clean Si(001)-2×1, reaction SnH4(g) → SnH3* + H* (dissociative adsorption) at neighbouring atoms of two dimers in one row (bare Si and bare Si), 2.36 nm² cell by HSE06-D3(BJ)//r²SCAN+rVV10 (remark: not checked against measurements; a state with two lone dangling bonds may have a lower, spin-polarized form) → energy of the product relative to the separated reactants -2.50 eV
amorphous Ta2O5 with 4.7 OH/nm², reaction O-H* + Ru(EtCp)2 → O-Ru(EtCp)* + EtCpH (Ru(EtCp)2 = bis(ethylcyclopentadienyl)ruthenium) at a full inhibitor layer of acetylacetone (enol) (bound by Hacac + OH* → C5H7O2* + H2O; 3.1 per nm²), 1.27 nm² of surface per supercell by HSE06-D3(BJ)//r²SCAN+rVV10 (remark: not checked against measurements; one patch of a glass that a learned potential made; the slab has a lower form) → energy of the adsorbed products relative to the separated reactants 1.22 eV, ΔE_r for non-interacting reactants going to non-interacting products 1.61 eV
reaction C2H6* → 2 CH3* on Al-terminated γ-TiAl(110) by rev-vdW-DF2 (remark: not checked against measurements) → energy change of the surface reaction, each species adsorbed on its own 0.66 eV
δ-Ni2Si(100) (axes b < a < c), Ni-terminated: cyclo[CH(SiH)CHCHCHCH]* → cyclo[CH(Si)CHCHCHCH]* + H* by optB88-vdW//rev-vdW-DF2 (remark: not checked against measurements) → energy change of the surface reaction, each species adsorbed on its own -0.14 eV
surface reaction CH2CHCHCH2* + O* ⟶ CH2CHCCH2* + OH* on the Ir(111) slab by optB88-vdW//rev-vdW-DF2 (remark: not checked against measurements) → energy change of the surface reaction, each species adsorbed on its own 0.00 eV
clean Si(001)-2x1, reaction PH3(g) → PH2* + H* (dissociative adsorption) at the two atoms of one dimer (bare Ge and bare Ge), slab model with a 2.36 nm² lateral cell by HSE06-D3(BJ)//r²SCAN+rVV10 (remark: not checked against measurements) → energy of the product relative to the separated reactants -1.72 eV
cleavage of hydrogen from surface-bound HCHO, with HCO and H both staying adsorbed, on CoSi2(111) terminated by silicon by optB88-vdW//rev-vdW-DF2 (remark: not checked against measurements) → energy change of the surface reaction, each species adsorbed on its own 0.07 eV
clean Si(001)-2×1, with its top layer of Sb, reaction Si (adatom) + Sb (top layer) → Si (top layer) + Sb (adatom) (an adatom's exchange into the top layer), 2.36 nm² cell by rev-vdW-DF2//r²SCAN+rVV10 (remark: not checked against measurements) → reaction energy -0.27 eV, best-site reaction energy to the product, among the sites sampled -0.31 eV